Computed values

Crystal, Symmetry, System, Functional, Result
Ge3Sc8SiTe4, R-3m, -, DFT (r2SCAN), ΔE_f -1.16 eV per atom
KUAu2Sb2, P-3m1, 121Sb Mössbauer spectrum, r2SCAN+rVV10, isomer shift at Sb nuclei (InSb standard) 0.95 mm/s; eQV_zz(Sb) 9.22 mm/s; V_zz(Sb) -21.0 ×10²¹ V/m²; quadrupole asymmetry parameter for antimony 0.00
C2KRb, Pnma, -, DFT (r2SCAN), conduction-band density-of-states effective mass 3.4 m₀; 300 K effective density of conduction-band states N_C 1.6e+20 cm^-3; CB1–CB2 separation 0.00 eV; hole eff. mass 3.9 m₀; hole density-of-states effective mass 7.6 m₀; valence band effective density of states N_v at 300 K 5.3e+20 cm^-3
AuV2, C2/m, -, DFT (r2SCAN), 3d-projected local density of states at the Fermi level per eV per vanadium atom 0.98; 5d-projected local density of states at the Fermi level per eV per gold atom 0.15
C3H7N4Cl, C2/c, -, hybrid DFT (HSE06), computed band-gap energy 5.37 eV
Tl2Mg(SeO4)2·6H2O, P21/c, -, DFT (r2SCAN), effective mass of holes at 4° to the ab-plane normal 3.1 m₀; hole effective mass at 4° from the a axis 5.4 m₀; m_h* along b 6.6 m₀
(NH4)2CdNi(SCN)6, P21/c, -, hybrid DFT (HSE06), computed band-gap energy 4.34 eV
AuBa2Ga3Sn4, P-4m2, -, DFT (r2SCAN), intensity reflection coefficient at 450 nm 58 %; intensity reflection coefficient at 550 nm 58 %; intensity reflection coefficient at 633 nm 60 %; intensity reflection coefficient at 650 nm 60 %
Cu2GaInSe4, I-42m, -, GW (G₀W₀@HSE06), QP weight at the VBM 0.74; CBM quasiparticle weight Z 0.79
BaNa2OTe, P4/mmm, -, r2SCAN+rVV10, average electron effective mass 0.40 m₀
Ta2TeSe2, P21/m, -, DFT (r2SCAN), bulk modulus 73 GPa
Cs3CuRb2Sb2, R-3m, -, r2SCAN+rVV10, Sb 5s orbital occupancy per atom 1.8; normalized first moment of the occupied Sb 5s projected density of states about the VBM -7.93 eV; Sb 5p orbital occupancy per atom 4.7; normalized first moment of the occupied Sb 5p projected density of states about the VBM -1.01 eV